First-principles data

At the PET-OMAD-S (machine-learned potential) level, the point defect In_{Ge} in rhombohedral cesium germanium bromide (space group R3m, No. 160) (1 in 7) shows an energy of substitution of -0.26 eV.
At the SevenNet-l3i5 (machine-learned potential) level, Cd substituting for Zn (site 2 of 6) in Zn6S5Se (space group P3m1) (1 in 18) shows an energy of substitution of 0.42 eV.
According to SevenNet-l3i5 (machine-learned potential), the point defect Lu_{Ca} in Ca₂SiCO₆ (space group R32, No. 155) (1 in 8) has an energy of substitution of -1.84 eV.
At the DFT (PBEsol) level, Sb substituting for Mg in double perovskite Ba2MgWO6 (space group Fm-3m) (1 in 4) shows an energy of substitution of 6.41 eV.
According to DFT (PBEsol), the point defect Nb_{W} in a sheet of WSeTe (1 in 12) (remark: doubtful) has an energy of substitution of -0.90 eV.
According to rVV10, the point defect P_{Si} (site 4 of 4) in ordered Si₀.₅Sn₀.₅ (space group P1, No. 1) (1 in 16) (remark: doubtful: it includes the strain energy of another functional's geometry) has an energy of substitution of 0.10 eV.
At the r2SCAN meta-GGA level, Al substituting for Sn in SnSi3 (space group R3m) (1 in 7) shows an energy of substitution of 0.05 eV.
According to WC, N substituting for O (5-fold site) in SrRuO3 (space group Imma) (1 in 18) (remark: doubtful: it includes the strain energy of another functional's geometry) has an energy of substitution of 2.02 eV.
According to PBE+D3, the point defect As_{Se} (next to 1 Bi and 2 Sb) in BiSbSe₂I₂ (space group Pmn2₁, No. 31) (1 in 8) (remark: doubtful: it includes the strain energy of another functional's geometry) has an energy of substitution of 1.46 eV.
At the DFT (PBEsol) level, the point defect Au_{Pb} in PbMgSSe (space group R3m, No. 160) (1 in 7) shows an energy of substitution of 1.92 eV.
According to r2SCAN meta-GGA, the point defect N_{C} (next to 3 Si) in NbSiC₂ (space group P3m1, No. 156) (1 in 16) has an energy of substitution of -1.30 eV.
According to PBE+D3, Hg substituting for Zn in Zn2Al5 (space group C2/m) (1 in 10) (remark: doubtful: it includes the strain energy of another functional's geometry) has an energy of substitution of 0.50 eV.
According to DFT (PBEsol), the point defect Br_{Cl} in cesium silver antimony chloride (Cs₂AgSbCl₆) (space group I4/mmm, No. 139) (1 in 18) has an energy of substitution of 0.24 eV.
According to PBE+D3(BJ), the point defect As_{S} in MoSTe (space group P3̄m1, No. 164) (1 in 8) has an energy of substitution of 1.54 eV.
At the DFT (PBE) level, Zn substituting for Ni (site 2 of 2) in Ru3IrNi2Al6 (space group P4mm) (1 in 4) (remark: doubtful: it includes the strain energy of another functional's geometry) shows an energy of substitution of 1.15 eV.
At the LAK level, Ir substituting for Co (site 1 of 3) in RuCo5Al6 (space group P4/mmm) (1 in 10) (remark: doubtful: it includes the strain energy of another functional's geometry) shows an energy of substitution of -1.47 eV.
At the PET-OMat-S (machine-learned potential) level, Hf substituting for Cr in CrH2 (space group Fm-3m) (1 in 8) (remark: not the ground state) shows an energy of substitution of -1.49 eV.
According to DFT (PBE), the point defect Ga_{Si} in zinc-blende silicon carbide (1 in 16) (remark: doubtful: it includes the strain energy of another functional's geometry) has an energy of substitution of 2.57 eV.
At the WC level, the point defect O_{N} in HfMoN₂ (space group P6̄m2, No. 187) (1 in 18) (remark: doubtful: it includes the strain energy of another functional's geometry) shows an energy of substitution of -0.70 eV.
According to PET-OMat-S (machine-learned potential), the point defect Cr_{W} in HfWN₂ (space group P6̄m2, No. 187) (1 in 9) has an energy of substitution of 0.15 eV.
According to PET-OMAD-S (machine-learned potential), Bi substituting for Mo (site 2 of 2) in MoN (space group P63/mmc) (1 in 16) has an energy of substitution of 5.27 eV.
At the DFT-LDA level, In substituting for Si (next to 3 Hf, 2 Si and 4 Zr) in ZrHfSi2 (space group P21/m) (1 in 16) (remark: doubtful: it includes the strain energy of another functional's geometry) shows an energy of substitution of 2.05 eV.
At the DFT-LDA level, B substituting for Si (site 2 of 2) in Ge3Si3N8 (space group C2) (1 in 6) (remark: doubtful: it includes the strain energy of another functional's geometry) shows an energy of substitution of 2.77 eV.
At the SevenNet-l3i5+D3(BJ) (machine-learned potential) level, the point defect Se_{As} (next to 3 Ga and 1 In) in In₃Ga₄P₅As₂ (space group Cm, No. 8) (1 in 4) shows an energy of substitution of -0.45 eV.
According to DFT (PBE), the point defect Pb_{Bi} in ScBi₂AlO₆ (space group R3̄, No. 148) (1 in 8) (remark: doubtful: it includes the strain energy of another functional's geometry) has an energy of substitution of 1.01 eV.
At the MACE-MPA-0 (machine-learned potential) level, the point defect N_{O} (next to 1 Al, 1 Cd and 2 In) in CdInAlO₄ (space group Imma, No. 74) (1 in 16) shows an energy of substitution of 4.50 eV.
According to PET-OMAD-S (machine-learned potential), the point defect In_{Mg} in eta-MgZn₂ (1 in 12) has an energy of substitution of 0.56 eV.
At the DFT (PBEsol) level, the point defect P_{O} (site 4 of 4) in magnesium tantalate (MgTa₂O₆) (space group Pmn2₁, No. 31) (1 in 24) shows an energy of substitution of 6.98 eV.
According to DFT (PBEsol), the point defect Li_{Na} in sodium bifluoride (NaHF₂) (space group R3̄m, No. 166) (1 in 8) has an energy of substitution of -0.15 eV.
According to PET-MAD-S 1.6 (machine-learned potential), the point defect Pb_{Ba} in BaSrIn₂O₅ (space group Cc, No. 9) (1 in 4) has an energy of substitution of 4.13 eV.
At the PET-OMat-S (machine-learned potential) level, the point defect Hf_{Sc} in ScGe₂SbTe₅ (space group P3m1, No. 156) (1 in 4) (remark: doubtful: it includes the strain energy of another functional's geometry) shows an energy of substitution of 0.97 eV.
According to DFT (PBEsol), the point defect P_{N} (next to 1 Cr and 5 Ti) in Ti₃CrN₄ (space group P4/mmm, No. 123) (1 in 16) has an energy of substitution of 4.20 eV.